r2SCAN+rVV10 predicts that Y2ZrNiCu2Al3 in Amm2, no. 38 has a D(E) averaged from about 0.2 eV below to about 0.2 eV above EF of 0.720 states/eV per atom.
DFT-PBEsol predicts that AgAl5 in C2/m, no. 12 (at the lattice parameters of NiAl5) has a D(E) averaged from about 0.2 eV below to about 0.2 eV above EF of 0.368 states/eV per atom and a bulk resistivity × MFP, directional mean of 7.157 10⁻¹⁶ Ω m².
r2SCAN+SOC gives ScHfIr2 in Cmmm, no. 65 a D(E) averaged from about 0.2 eV below to about 0.2 eV above EF of 0.421 states/eV per atom and an average vF of 5.644 10⁵ m/s.
WC gives Au3Ag2In in P-6m2, no. 187 a D(E) averaged from about 0.2 eV below to about 0.2 eV above EF of 0.281 states/eV per atom.